First-principles data

## hydroxylated (1̄11) face of monoclinic-phase HfO₂ bearing 2.3 terminal and 2.3 bridging OH groups per square nanometer, surface Hf atom (bonded to 6 O, and to N of the adsorbate; 1.6 Å below the adsorbate-free surface's top heavy atom) beside intact adsorbed imidazole, coverage = 0.76/nm2
r²SCAN ΔSCF on r²SCAN+rVV10 geometries results
remark: its lab check passed, but had no case like this; less sure for a transition metal in a compound
Hf 4f7/2 core-level shift with respect to the substrate line: 0.18 eV
Hf 4f7/2 BE shift from the substrate line (initial-state part only): 0.07 eV
core-hole screening contribution to the Hf 4f7/2 BE shift relative to the substrate signal: 0.11 eV